First-principles data

crystal & system & method & remark & energy of the transition state relative to the gas-phase reactant [eV] \\
\hline
reaction Ru(PhEt)(chd)* → Ru(chd)* + PhEt* on Ru(0001) precovered with 7.5 O per nm² & 1.59 nm² cell, PhEt: ethylbenzene, chd: 1,3-cyclohexadiene & RPBE//rev-vdW-DF2 & any barrier to entering the layer is left out & 1.34 \\